Formula; Space group; System; Method; Remark; Substitution energy E_sub [eV]
Hf4Co7Ge6; Im-3m; Ti substituting for Hf, 1 in 8; r2SCAN+SOC; -; 0.4
NbPO5; P4/nmm; V substituting for Nb, 1 in 4; HSE06; doubtful: it includes the strain energy of another functional's geometry; 2.3
chalcopyrite ZnSnSb2; -; Al_Sn, substituted fraction x = 1/8; r2SCAN; -; -0.2
NiAl2; I4/mmm; Si substituting for Al (10-fold site), 1 in 20; PBEsol; -; -0.2
CaLaGaSi; Amm2; Sn substituting for Si, 1 in 7; r2SCAN; -; -0.1
delafossite CuAlO2; R-3m; Ag substituting for Cu, 1 in 16; HSE06; -; 0.9
Ca2AuGe2; C2/m, No. 12; Sr_Ca (11-fold site), substituted fraction x = 1/12; BEEF-vdW; doubtful: it includes the strain energy of another functional's geometry; 0.0
MnNi3S4; P-43m, No. 215; Ag_Mn, substituted fraction x = 1/4; r2SCAN+rVV10; doubtful; 4.0
W3ReSSe7; P1; Mo substituting for W (next to 2 S and 4 Se), 1 in 6; HSE06+D3(BJ); doubtful: the cells may differ in a second way, such as a distortion that only some of them made, so their differences needn't come from the stated change; -0.5
Y2Pd2In; P4/mbm, No. 127; Cd_Pd, substituted fraction x = 1/12; PBEsol; -; 1.3
Cu2O; Pn-3m; Na substituting for Cu, 1 in 16; r2SCAN+SOC; -; -1.3
η2-AlCu; -; Hg_Al (next to 5 Al and 6 Cu), substituted fraction x = 1/15; PBEsol; -; 0.6
Zn2SiO4-II; -; C_Zn, substituted fraction x = 1/8; BEEF-vdW; doubtful: it includes the strain energy of another functional's geometry; 6.6
Ba2AuZn3; Fmmm, No. 69; Ga_Au, substituted fraction x = 1/4; PBEsol; doubtful; 0.6
MgGa; Cmcm, No. 63; Pb_Mg, substituted fraction x = 1/12; PBEsol; -; 0.7
Sr2Ag3ZnAl4; C222, No. 21; In_Ag (4-fold site), substituted fraction x = 1/9; AM05; -; -0.1